Calculated properties

* Mo₃NbS₆Se₂ (Pm), As_{Se} (next to 1 Mo and 2 Nb), 1 in 4: optB88-vdW density of electronic states g(E) within roughly 0.4 eV on either side of the Fermi level 0.322 states/eV per atom
* TaIr (Pmma), As substituting for Ir (site 1 of 2), 1 in 12: DFT (PBEsol) density of electronic states g(E) within roughly 0.4 eV on either side of the Fermi level 0.718 states/eV per atom
* CGaTi₃ (C2/m), Mg_{Ti} (next to 1 C), 1 in 18: HSE06 hybrid DFT density of electronic states g(E) within roughly 0.4 eV on either side of the Fermi level 0.455 states/eV per atom
* C₅Hf₈N₃ (R3̄m), neutral Vac_{Hf} (next to 3 C and 3 N), 32-atom cell: r2SCAN meta-GGA density of electronic states g(E) within roughly 0.4 eV on either side of the Fermi level 0.112 states/eV per atom
* BaCaIrZn₆ (P3m1): OFR2 density of electronic states g(E) within roughly 0.4 eV on either side of the Fermi level 0.456 states/eV per atom
* GaS₃Se₄Y₈ (R3̄m): HSE06 hybrid DFT density of electronic states g(E) within roughly 0.4 eV on either side of the Fermi level 0.293 states/eV per atom
* NaBa2Ta3O9 (P-3m1), neutral Ba interstitial, 30-atom cell: HSE06 hybrid DFT density of electronic states g(E) within roughly 0.4 eV on either side of the Fermi level 0.178 states/eV per atom
* Ni₄Ti₃ (R3̄): r2SCAN meta-GGA density of electronic states g(E) within roughly 0.4 eV on either side of the Fermi level 0.780 states/eV per atom
* Al₉CaIr₂ (P6/mmm), Cu_{Ir}, 16.7% Cu: DFT-LDA density of electronic states g(E) within roughly 0.4 eV on either side of the Fermi level 0.265 states/eV per atom
* C₃TaTiV (P3m1), neutral Va_{C} (next to 3 Ta and 3 Ti), 24-atom cell: r2SCAN meta-GGA density of electronic states g(E) within roughly 0.4 eV on either side of the Fermi level 0.386 states/eV per atom
* CHfInSc₂ (P4/mmm): r2SCAN meta-GGA density of electronic states g(E) within roughly 0.4 eV on either side of the Fermi level 0.388 states/eV per atom
* As₂K₂OSc₂ (I4/mmm), Sr_{K}, 1 in 10: DFT (PBEsol) density of electronic states g(E) within roughly 0.4 eV on either side of the Fermi level 0.106 states/eV per atom
* SrNiCu2Ga4 (R-3m), Co substituting for Ni, 1 in 4: HSE06 hybrid DFT density of electronic states g(E) within roughly 0.4 eV on either side of the Fermi level 0.295 states/eV per atom
* O₆Sc₃Zr (P2₁/m), neutral Vac_{Sc} (site 1 of 3), 40-atom cell: HSE06 hybrid DFT density of electronic states g(E) within roughly 0.4 eV on either side of the Fermi level 0.042 states/eV per atom
* Au₉Mg₂ (P1̄), neutral Vac_{Au} (site 1 of 5), 33-atom cell: r2SCAN+SOC density of electronic states g(E) within roughly 0.4 eV on either side of the Fermi level 0.268 states/eV per atom
* Au₂Nb (P6/mmm), Mn_{Au}, 1 in 18: HISS density of electronic states g(E) within roughly 0.4 eV on either side of the Fermi level 0.266 states/eV per atom, spin polarization near E_F -14.31 %, max. atomic spin moment m_s 4.428 μ_B